Within HSE06+BSE, InAl4N5 in R-3m (under an applied pressure of 4 GPa) is found to have an EB of the lowest-lying direct exciton of 0.304 eV and a refractive index n at 589 nm with electron-hole interaction of 2.385.

Within HSE, ScZrRuCo in P4mm (-2.4% (100) biaxial strain) is found to have an average DOS within approximately ±0.2 eV of the Fermi level of 0.249 states/eV per atom, an avg. Fermi velocity vF of 5.655 10⁵ m/s, a strain energy per atom of 16.78 meV per atom and an average in-plane stress (tensile positive) of -8.384 GPa.

Within GGA-PBEsol, cubic perovskite CaSnO3 in Pm-3m is found to have a lowest optical-branch frequency at the BZ center (negative for an imaginary mode) of -140.7 cm^-1.

Within r²SCAN, Au2HgSiS3Se in Cm is found to have a lowest optical-branch frequency at the BZ center (negative for an imaginary mode) of 17.08 cm^-1.

Within r²SCAN, Cd2Hg2SeS2Te in Pm (-1% uniaxial strain along [010]) (remark: without LO-TO splitting) is found to have a highest-frequency Γ mode without LO–TO splitting of 260 cm^-1.

Within r²SCAN, CaZn2O3 in P63mc is found to have a D_calc of 4.467 g/cm3, a mean nearest-neighbor separation of 1.999 Å, a unit-cell parameter a of 3.401 Å, a cell length c of 16.24 Å and a ⟨dNN⟩ (Ca site, 4-fold coordination) of 2.173 Å.

Within GGA-PBEsol, ZnAl2HfO6 in R3 is found to have a θD from elastic constants of 579.7 K.

MgIn2Ru3Ir3Sn3 in Imm2 was studied in SevenNet-l3i5 (machine-learned potential), where its formation energy equals -0.09 eV per atom.